Simulation summary

Mg2Sc3Pd4 (P-3m1), (10-10) surface, 7.9 Å film; BEEF-vdW (remark: doubtful: it includes the strain energy of another functional's geometry); surface energy σ 1.26 J m-2
monoclinic Al₃GaIn₂P₆ (#5), neutral Vac_P (next to 2 Al and 2 In), 36 atoms/cell; N12-SX (remark: doubtful: a hybrid seldom loses a moment, so this one has probably kept a false state from its start); theoretical largest energy gap near the Fermi level 1.416 eV; theoretical energy of the lowest unoccupied state relative to the highest occupied state 0.000 eV; cell spin magnetic moment 0.000 Bohr magnetons; largest atomic spin magnetic moment 0.000 Bohr magnetons
tetragonal PtIrZr₄ (#124); HSE06 (remark: doubtful: the average over energy may be far from the value at the Fermi level itself, and can even change the other way); DOS within ~0.4 eV of E_F 0.880 states/eV per atom
rhombohedral ZnMgLi₂N₂(112̄0) surface (#160), film thickness 6.9 Å; SCAN+rVV10; theoretical minimum direct band gap 1.080 eV
Ni3Cu3Sn2 (Pmmm), Au substituting for Cu (next to 2 Cu, 6 Ni and 4 Sn), 1 in 12; HSE06; DOS within ~0.4 eV of E_F 0.356 states/eV per atom
tetragonal Ga₄N₂AsSb (#115); r²SCAN+SOC (remark: doubtful); DOS within ~0.4 eV of E_F 0.170 states/eV per atom
La2Sn2O7 (Fd-3m), Ba substituting for La, 1 in 8; r²SCAN+D3(BJ)-ATM (remark: doubtful: the moment doesn't fit the electron count, so bands are partly filled on this k-mesh); cell spin magnetic moment 0.738 Bohr magnetons; largest atomic spin magnetic moment 0.066 Bohr magnetons
Hf2Si (I4/mcm), (100) surface, 6.5 Å film; HISS; theoretical band gap 0.00 eV
monoclinic NiCo₆Ti₅ (#12), neutral Ti_Co (next to 5 Co, 1 Ni and 7 Ti), pure-element reservoirs, 24-atom supercell; r²SCAN+rVV10 (remark: doubtful: it includes the strain energy of another functional's geometry); formation energy E_f 0.40 eV
hexagonal Cu₂Ni₃La (#191), Co_Cu, 1 in every 12 substituted; SCAN+rVV10; DOS within ~0.4 eV of E_F 0.661 states/eV per atom; spin polarisation of the electronic states near the Fermi level -10.99 %; cell spin magnetic moment 2.602 Bohr magnetons; largest atomic spin magnetic moment 1.621 Bohr magnetons
rhombohedral NbZrHfN₂ (#160); PBEsol; bulk modulus K 239 GPa
monoclinic ordered PbS₀.₇₅Te₀.₂₅ (#8), neutral Vac_S (4-fold site), 32 atoms/cell; CAM-B3LYP+SOC (remark: doubtful: the k-points may have missed a band edge, or a crossing of bands); theoretical largest energy gap near the Fermi level 1.550 eV; theoretical energy of the lowest unoccupied state relative to the highest occupied state 1.550 eV
orthorhombic AlNi₄Ca₂Si₃ (#21); r²SCAN; lattice parameter along the a axis 5.577 Å; unit-cell edge length b 5.601 Å; lattice constant c 9.767 Å
orthorhombic SnAg₅Sc₆(0 0 1) surface (#71), film thickness 7.2 Å; r²SCAN; average nearest-neighbour interatomic distance 2.908 Å; extent of the slab's atomic coordinates along the surface normal 4.935 Å; minimum distance between any two atoms 2.818 Å
triclinic Zr₂Hf₂C₃ (#2); HSE06; theoretical band gap 0.00 eV
orthorhombic Pd₄PtNb (#65), neutral Vac_Pt, 36 atoms/cell; mBEEF; DOS within ~0.4 eV of E_F 0.644 states/eV per atom
trigonal Cd₂NaKSb₂(112̄0) surface (#164), film thickness 7.2 Å; r²SCAN; surface energy σ 0.42 J m-2
monoclinic Cr₅KS₈ (#12), neutral Vac_S (site 1 of 4), pure-element reservoirs, 28-atom supercell; HSE06 (remark: not the ground state; doubtful: it includes the strain energy of another functional's geometry); formation energy E_f 3.01 eV
hexagonal MnFrBr₃ (#194), S_Br, 1 in every 18 substituted; MS0 (remark: not the ground state); cell spin magnetic moment 29 Bohr magnetons; largest atomic spin magnetic moment 4.530 Bohr magnetons
Ag17Cu3 (P1), Cd substituting for Ag (site 13 of 17), 1 in 34; HSE06; energy of substitution -0.23 eV
tetragonal CuPdSrGe₂ (#119), Zn_Ge, 1 in every 10 substituted; LDA; DOS within ~0.4 eV of E_F 0.449 states/eV per atom
monoclinic Cr₂Y₂C₃(0 1 0) surface (#12), film thickness 8.4 Å; PBEsol+DMFT; maximum PM-phase persistent d-shell moment 0.498 Bohr magnetons; largest instantaneous d-electron local moment 1.915 Bohr magnetons; quasiparticle mass renormalization 1.256
MoAl (P4/nmm); SOGGA; DOS within ~0.2 eV of E_F 0.477 states/eV per atom; average v_F 4.232 10⁵ m/s
tetragonal ordered LaGa₀.₅Al₃.₅ (#115), neutral Vac_La, 30 atoms/cell; r²SCAN; average nearest-neighbor outward relaxation at the defect site -0.015 Å; largest atomic shift in the host crystal 0.066 Å